DFT results

a Si dangling bond (backed by two N and one O) near the interface of SiO2 on Si3N4, 0.7 Å into the amorphous Si3N4 from interface 2 / TASK (remark: one site in one model; the same calculation in HSE06 missed its lab check) / defect level (0/-1) above EV of a-Si3N4 1.94 eV